[SevenNet-0 (machine-learned potential)] MnCoNi₆ (P4/mmm, tetragonal), -1.6% biaxial strain parallel to (001): V/N = 10.9 Å^3/atom
[rev-vdW-DF2] CrTaTe₄ (P2/m, monoclinic): formation energy per atom = -0.22 eV/atom
[PET-OMAD-S+D3(BJ) (machine-learned potential)] CdZn₅Se₃Te₃ (P3m1, trigonal): K_0 = 57 GPa
[PET-MAD-S 1.6 (machine-learned potential)] B2 AuZn, -1% biaxial strain parallel to (001): strain energy = 0.253 meV/atom, direction-averaged in-plane stress σ_ip (positive for tension) = -0.237 GPa
[DFT (PBEsol)] α-quartz-type FePO₄, -0.5% biaxial strain parallel to (11-20) (remark: not the ground state): relative change in the (11-20) interplanar spacing = 0.224 %
[DFT (PBE)] TiCoSi (Pnma, orthorhombic), with the lattice vectors of VCoSi (remark: doubtful: the average over energy may be far from the value at the Fermi level itself, and can even change the other way): D(E) averaged from about 0.4 eV below to about 0.4 eV above E_F = 0.754 states/eV per atom
[DFT (PBE)] RuNiSi4 (R-3m): crystallographic density D_x = 5.265 g/cc, avg. NN distance r_NN = 2.375 Å, lattice constant a = 3.902 Å, lattice constant c = 19.52 Å, average of the 8 shortest interatomic distances from the Ni site = 2.378 Å
[PW91] simple cubic Bi (Pm-3m), at 0.5 GPa: DOS at the Fermi level = 0.577 states/eV per atom, Fermi velocity averaged over the Fermi surface = 16.56 10⁵ m/s
[DFT (PBEsol)] TiO₂ (C2/c, monoclinic): K_0 = 28 GPa; vs measured: TiO2 (rutile, P42/mnm): bulk modulus 210.6 GPa (298 K, Reuss value from single-crystal elastic constants)
[MACE-MPA-0 (machine-learned potential)] CoPd₂Ni (Cm, monoclinic): formation energy per atom = 0.04 eV/atom
[DFT (PBE)] Rb₃Au₃Sb₂ (R-3m, rhombohedral), uniaxially strained by -1.5% along [0001]: average transverse strain = 0.633 %
[GW (G₀W₀@PBEsol)] Zn₃S₂Se (P3m1, trigonal): calculated band gap = 2.30 eV